RbAgSiTe3 (P2_13) by r2SCAN+rVV10 => density 4.60 g/cm³, energy above competing phases 88 meV/atom, cohesive energy 3.09 eV/atom
NH4K3Na3Tl3Be4InAlF22 (P1) by r2SCAN+rVV10 => density 4.34 g/cm³, energy above competing phases 16 meV/atom, cohesive energy 4.44 eV/atom
rock-salt CrN (Fm-3m) by r²SCAN => density 6.17 g/cm³, energy above competing phases -315 meV/atom, cohesive energy 5.00 eV/atom; vs lab value: density 6.14 g/cm³ (fcc), cohesive energy 5.15 eV per atom (rock-salt)
Fe7Ga5Al19 (Pm) by r²SCAN => density 4.81 g/cm³, energy above competing phases 25 meV/atom, cohesive energy 3.88 eV/atom
NaCaMgAlS4 (Pc) by r²SCAN => density 2.08 g/cm³, energy above competing phases 79 meV/atom, cohesive energy 4.20 eV/atom
ScMgRhSn (F-43m) by GGA-PBEsol => density 6.93 g/cm³, energy above competing phases 74 meV/atom
KLuPt2 (R-3m) by r2SCAN+rVV10 => density 9.62 g/cm³, energy above competing phases 452 meV/atom, cohesive energy 4.90 eV/atom, states at Fermi level 0.15 per eV per atom
K3TaNb2B6O18 (Pc) by r²SCAN => density 3.51 g/cm³, energy above competing phases 8 meV/atom, cohesive energy 6.44 eV/atom
Ta8WOsSb2 (P4mm) by r2SCAN+rVV10 => density 15.35 g/cm³, energy above competing phases 126 meV/atom, cohesive energy 7.57 eV/atom, states at Fermi level 0.49 per eV per atom
PdHg (P63/mmc) by r²SCAN => density 13.98 g/cm³, energy above competing phases 93 meV/atom, cohesive energy 2.41 eV/atom, states at Fermi level 0.32 per eV per atom; vs lab value: PdHg (potarite, P4/mmm): density 15.09 g/cm³ (calculated from cell, X-ray)
MgHfV2N4 (P-3m1) by r²SCAN => density 7.76 g/cm³, energy above competing phases 207 meV/atom, cohesive energy 5.88 eV/atom
Hf4Ti2RhIr5Bi2Sb4 (P2_1/m) by r²SCAN => density 12.93 g/cm³, energy above competing phases 386 meV/atom, cohesive energy 5.56 eV/atom, states at Fermi level 0.27 per eV per atom
MgRu2O6 (P4_2/mnm) by r²SCAN => density 5.60 g/cm³, energy above competing phases -67 meV/atom, cohesive energy 5.01 eV/atom
TiMoN2 (P6_3/mmc) by r²SCAN => density 7.33 g/cm³, energy above competing phases 202 meV/atom, cohesive energy 6.01 eV/atom, states at Fermi level 0.69 per eV per atom
copper(II) oxide (Pbcm) by r2SCAN+U => density 6.52 g/cm³, energy above competing phases 29 meV/atom; vs lab value: CuO (tenorite, C2/c): density 6.4 g/cm³
O1-nickel dioxide by r2SCAN+U+rVV10 => density 5.21 g/cm³, energy above competing phases 156 meV/atom
Zn (Im-3m) by r²SCAN => density 7.52 g/cm³, cohesive energy 1.36 eV/atom, states at Fermi level 0.299 per eV per atom; vs lab value: Zn (hcp, P63/mmc): density 7133 kg/m³ (298 K), cohesive energy 1.35 eV per atom
GaAl2Sb3 (Cc) by r2SCAN+rVV10 => density 4.67 g/cm³, energy above competing phases 3 meV/atom, cohesive energy 3.36 eV/atom
Li2AgIn2AlTe6 (I-42d) by r²SCAN => density 4.88 g/cm³, energy above competing phases 2 meV/atom, cohesive energy 3.01 eV/atom
RbCuO (Cmcm) by r2SCAN+U => density 3.91 g/cm³, energy above competing phases 7 meV/atom
SbOCl (R-3) by optB88-vdW => density 3.93 g/cm³, energy above competing phases 41 meV/atom; vs lab value: SbOCl (P21/c): density 4.31 g/cm³ (directly measured density)
Ag5(PO4)Se (P4/nmm) by r2SCAN+rVV10 => density 7.03 g/cm³, energy above competing phases -40 meV/atom, cohesive energy 4.03 eV/atom
K5CuO4 (P2_1/c) by r2SCAN+U => density 2.93 g/cm³, energy above competing phases 54 meV/atom
YFe3RhAs12 (R-3) by r²SCAN => density 7.23 g/cm³, energy above competing phases 22 meV/atom, cohesive energy 3.79 eV/atom
CaAl3 (R-3m) by r²SCAN => density 2.47 g/cm³, energy above competing phases 8 meV/atom, cohesive energy 3.48 eV/atom, states at Fermi level 0.41 per eV per atom
Ba5O4 (I4/mmm) by optB86b-vdW => density 5.85 g/cm³, energy above competing phases 51 meV/atom, states at Fermi level 0.40 per eV per atom
Pb2Re2O9 (P-1) by r²SCAN => density 6.36 g/cm³, energy above competing phases 10 meV/atom, cohesive energy 5.22 eV/atom
tungsten(VI) oxytetrabromide (I4) by r²SCAN => density 5.09 g/cm³, energy above competing phases -32 meV/atom, cohesive energy 3.70 eV/atom
cinnabar-type HgSe (P3121) by r2SCAN+rVV10 => density 8.89 g/cm³, energy above competing phases -157 meV/atom, cohesive energy 1.98 eV/atom; vs lab value: HgSe (F-43m): cohesive energy 344 kJ/mol (heats of formation); HgSe (tiemannite, F-43m): density 8.19 g/cm³
aluminum oxide (Pbcn) by r²SCAN => density 4.07 g/cm³, energy above competing phases 101 meV/atom, cohesive energy 6.35 eV/atom; vs lab value: Al2O3 (phase not stated): density 3980 kg/m³ (ceramic, 99.5% Al2O3), cohesive energy 3077 kJ/mol (298 K, atomisation enthalpy at 25 C, from thermochemical cycle)
BaLa2Mn4As4O2 (I4/mmm) by r²SCAN => density 5.94 g/cm³, energy above competing phases 0 meV/atom, cohesive energy 4.81 eV/atom
VRuB4 (Pmmn) by r²SCAN => density 6.20 g/cm³, energy above competing phases 132 meV/atom, cohesive energy 6.37 eV/atom, states at Fermi level 0.31 per eV per atom